Calculated properties

Compound, Space group, Case, Theory, Remark, Result
gas-phase dissociative electron attachment e⁻ + Hf(EtCp)(NMe2)3 → Hf(NMe2)3⁻ + EtCp, -, -, B2GP-PLYP-D3(BJ)//ωB97X-D3(BJ), not checked against measurements, thermodynamic threshold (T = 0 K) 4.30 eV
two-atom system of uncharged N and Fe in free space, -, "ΔE = E_pair − ΣE_atom, lowest electronic state identified", scalar-relativistic LDA, not checked against measurements, V(r = 0.4 Å) 741.1 eV; V(r = 0.45 Å) 532.8 eV; V(r = 0.5 Å) 380.8 eV; V(r = 0.6 Å) 191.0 eV; V(r = 0.7 Å) 97.04 eV; V(r = 0.8 Å) 49.85 eV
substitutional Cl on the O site in amorphous Ga-Zn-O (Ga:Zn = 1:2), -, "first shell of the O site before the defect is introduced: Ga at 1.92 Å, Zn at 1.96, 1.99 and 2.09 Å", DD-PBE0, a learned potential made the glass; not checked against measurements; one site in one model; includes a lasting rearrangement of the glass, (−/+) charge transition level below the CBM -0.08 eV
orthorhombic CaSi (calcium monosilicide), Cmcm, Si-on-Ca antisite, PBEsol + dilute-defect thermodynamics with r2SCAN vibrations, not checked against measurements, "log10 of the equilibrium defect site fraction (per lattice site) at 400 °C, on-stoichiometry -12.8; lg c_d at thermal equilibrium, 400 °C, +0.2 at.% Ca off stoichiometry, c_d per lattice site -30.6; lg c_d at thermal equilibrium, 400 °C, +0.2 at.% Si off stoichiometry, c_d per lattice site -2.7"
model of the nitrided Si(001)–SiO2 interface, -, O atom (bonded to 2 Si at 1.60 to 1.68 Å with an angle of 154°; 2.5 Å from the defect's centre; 0.3 Å into the amorphous SiO2 from the interface) at a regular Si-Si bond with added F (charge -1; 1.2 Å into the Si from the interface) in a stack, DFT-HSE06, one small model of the interface; atoms move off their sites, "q_O (IAO, ground state) -0.90 e"
"P21/c-phase Hf0.5Zr0.5O2 doped with vanadium (12.5% of cation sites), charge-balanced by cation vacancies (3.12% of cation sites)", -, "relaxed lattice parameters and positions (zero stress), one Zr14Hf13V4O64 SQS, no configurational averaging", r2SCAN+rVV10, -, effective coordination number of O 2.9; average bond length l_av of O 2.051 Å
Ru(0001) (clean surface), -, "reaction Ta(NMe2)5 → C10H29N5Ta* + H* (by C-H scission; Ta(NMe2)5 = pentakis(dimethylamido)tantalum) at a full inhibitor layer of butanethiol (bound by BuSH → C4H9S* + ½ H2; 5.7 per nm²), less one molecule per cell,, 1.57 nm² surface unit cell, gas-phase pressure of 10 Pa", transition-state theory on r2SCAN+rVV10, "not checked against measurements; from a constrained structure, not a true saddle; the final products' energy is unknown; with estimated vibrations", "log10 of the net turnover frequency in s⁻¹ at 150 °C, neglecting competing reactions -46.5; log10 of the net turnover frequency in s⁻¹ at 250 °C, neglecting competing reactions -38.8; log10 of the net turnover frequency in s⁻¹ at 350 °C, neglecting competing reactions -33.6"
wurtzite zinc(II) oxide, -, "Cu replacing Zn adjacent to a H interstitial defect, charge +1, spin 1/2, about Cs symmetry, nucleus: O with 1 Cu at 1.90 Å and 3 Zn at 2.02 Å, 1.9 Å from the atom with the most spin", DFT-HSE06, -, isotropic part of the ¹⁷O hyperfine tensor -43.7 MHz; ¹⁷O dipolar hyperfine coupling T (A∥ = a_iso + 2T) -20.3 MHz; ¹⁷O quadrupolar coupling constant C_Q -3.07 MHz; asymmetry parameter of the electric-field-gradient (EFG) tensor 0.11; spin-up minus spin-down electron count in the atom's Voronoi cell 0.116 electrons; s contribution to the site's PAW-sphere spin magnetisation 0.006 electrons
InGaZnO4 (amorphous), -, "Ga atom (bonded to 5 O; 3.44 Å from the defect) at interstitial H (charge -1; as a hydroxyl; nearest metals Zn at 2.6 Å, Zn at 2.7 Å, In at 2.7 Å, In at 2.9 Å and Zn at 3.4 Å)", DFT-r2SCAN, "not checked against measurements; a learned potential made the glass; it may ionize in a larger cell; metals trap two of the electrons, and in HSE06 such forms are almost never as stable as charge +1; without the cell's charged background, about 0.2 eV higher per unit of positive charge; with the core hole its sign may differ", initial-state contribution to the Ga 1s binding energy shift from the average over Ga atoms in the defect-free film 0.01 eV; change in the atom's initial-state Ga 1s binding energy on introducing the defect -0.06 eV
splitting of chemisorbed SiF4 into adsorbed SiF3 and a fluorine adatom on Si-terminated C54-type TiSi2(111), -, -, harmonic transition-state theory on RPBE//rev-vdW-DF2, DFT didn't follow the whole path, "log10 of the forward rate constant in s⁻¹ at 200 °C 0.4; log10 of the forward rate constant in s⁻¹ at 300 °C 2.3; log10 of the forward rate constant in s⁻¹ at 400 °C 3.7; log10 of the reverse rate coefficient in s⁻¹ per surface site at 300 °C, for unit coverages of the reacting species 2.9; log10 of the reactive sticking coefficient at 300 °C -13.5"
the second transition state in the aqueous cleavage of the Si-N bond of SiF3-NHSiH3 (a cluster model of silicon nitride) by water (helped by H2PO4⁻), -, "3 further explicit waters, etchant at 1 mol/L, associative path; at this point: H transfer", ωB97M-V/SMD//B3LYP-D4, -, Wiberg bond order (WBO) of the silicon–nitrogen bond to the leaving group 0.62; net atomic charge of the silicon centre from intrinsic atomic orbitals 1.98 e; charge of the departing N atom in the intrinsic atomic orbital basis -1.08 e
polar orthorhombic hafnium dioxide, Pca2_1, "O-vacancy-assisted migration of O-site C, path: the lowest for long-range travel along one line, charge 0", DFT-PBEsol, a rival form or path lies close; not checked against measurements, "lowest principal value of the elastic dipole difference, saddle point minus orientation-averaged ground state (positive = expansive) -2.8 eV; middle eigenvalue of ΔP = P_saddle − ⟨P_ground state⟩, with ⟨ ⟩ the average over orientations (positive for lattice expansion) 9.0 eV; largest eigenvalue of ΔP_ij = P_ij(saddle) − ⟨P_ij(ground state)⟩ averaged over orientations (positive for lattice expansion) 13.8 eV"
Si impurity at the Σ5 (310)[001] symmetric tilt grain boundary in face-centered cubic Rh, -, "one solute per 0.91 nm² of GB, occupying the Rh site that is most compressed", DFT-r2SCAN, this method missed its lab check, segregation energy ΔE_seg from a bulk Rh substitutional site (negative if bound) -0.09 eV
bond-breaking step that turns adsorbed CH3CH2CH2CH2 into adsorbed CH3CH2CH2CH plus hydrogen adatom on Al/Sc-terminated Al3Sc(111), -, -, harmonic transition-state theory on optB88-vdW//rev-vdW-DF2, the same calculation in rev-vdW-DF2 missed its lab check on barriers, "log10 of the forward rate constant in s⁻¹ at 200 °C 4.5; log10 of the forward rate constant in s⁻¹ at 300 °C 6.0; log10 of the forward rate constant in s⁻¹ at 400 °C 7.1; log10 of the reverse rate coefficient in s⁻¹ per surface site at 300 °C, for unit coverages of the reacting species 2.0"
trigonal Ta2C (tantalum hemicarbide), P-3m1, Ru replacing Ta, PBEsol on r2SCAN geometries, not checked against measurements, dissolution energy of Ru with elemental bulk Ru and Ta as reference states 1.59 eV
Si-substituted rutile TiO2 (1 Si_Ti per 8-f.u. cell), -, "(001) thin film, 0% in-plane biaxial strain, C2/m structure, parent rutile axes a ≤ b", DFT (LDA), not checked against measurements, cell parameter a 4.506 Å; lattice parameter b 4.506 Å; lattice constant c 2.895 Å; volume per f.u. 29.39 Å^3; largest departure of a unit-cell angle from 90° 0.1 degrees
amorphous indium gallium zinc oxide with an atomic ratio of In:Ga:Zn = 1:2:1, -, "O atom (bonded to 1 In and 2 Ga; 1.65 Å from the defect) at interstitial H (charge +1; as a hydroxyl; nearest metals In at 2.5 Å, Ga at 2.5 Å, In at 2.6 Å, Ga at 3.0 Å and Ga at 3.0 Å)", LAK on r2SCAN geometries, such values missed their lab check; a learned potential made the glass; includes a lasting rearrangement of the glass, nuclear quadrupole coupling constant C_Q of ¹⁷O -2.50 MHz
gaseous IrF3(OH), -, name: trifluoro(hydroxo)iridium, ωB97X-D3(BJ), -, ∠(F–Ir–O)_max 179 degrees
gas-phase reaction GeHMe3 → GeMe3 + H, -, -, PBE0-D3(BJ), -, "Ge-H bond length to the leaving ligand in the reactant 1.539 Å; total Wiberg-Mayer bond order to the leaving ligand 0.93; relaxed force constant of the dissociating bond 255 N/m; net charge on the dissociating ligand in the undissociated reactant from Bader analysis -0.39 e; vertical bond dissociation energy, electronic energy only 362 kJ mol⁻¹"
an O vacancy in amorphous Ga-Zn oxide (Ga:Zn = 5:1), -, mean over samples, DD-PBE0 + transition-state theory with r2SCAN prefactors, a learned potential made the glass; not checked against measurements, "log10 D_eff [cm²/s] (T = 100 °C, E_F = CBM, trapping at q = 0) -46.8; log10 D_eff [cm²/s] (T = 200 °C, E_F = CBM, trapping at q = 0) -37.0; log10 D_eff [cm²/s] (T = 300 °C, E_F = CBM, trapping at q = 0) -30.6; log10 D_eff [cm²/s] (T = 400 °C, E_F = CBM, trapping at q = 0) -26.1"
gaseous RuH4, -, name: ruthenium tetrahydride, ωB97M-V//ωB97X-D3(BJ), not checked against measurements; spin-contaminated, vertical detachment energy of the anion 2.05 eV
gas-phase reaction Hf(CH3)2Cp2 + Si(OH)(NH2)3 → Hf(OSi(NH2)3)(CH3)Cp2 + CH4, -, second reactant: a molecular model of a silanol on nitride; surface modeled: silicon nitride, PBE0-D3(BJ)//ωB97X-D3(BJ), not checked against measurements, ΔH_r(T = 298 K) -188.5 kJ mol⁻¹
(2×1)-reconstructed Si0.5Ge0.5(100) with each dimer atom capped by a single H, -, "C atom (in C6H18N3Sn; bonded to 3 H and N; one of 6 alike) of reacted Sn(NMe2)4 (split into C6H18N3Sn (on Ge) and C2H6N (on Si)), coverage = 0.82/nm2", PBEsol ΔSCF on r2SCAN+rVV10 geometries, "its lab check passed, but had no case like this; one random arrangement of the alloy; other products may be lower", binding energy E_b of the carbon 1s level with respect to the vacuum level of the surface without adsorbates (calibrated to one measured line) 289.79 eV
bare W(110), -, "reaction [C2H5S]* + HfCp(NMe2)3 → NMe2* + [C2H5S]Hf(C5H5)(NMe2)2 (HfCp(NMe2)3 = (cyclopentadienyl)tris(dimethylamido)hafnium) at a full inhibitor layer of ethanethiol (bound by EtSH → C2H5S* + ½ H2; 6.1 per nm²), 1.48 nm² cell", rev-vdW-DF2//r2SCAN+rVV10, "not checked against measurements; from a constrained structure, not a true saddle", energy of the transition state with respect to the separated reactants 6.14 eV; activation energy from the adsorbed state 6.46 eV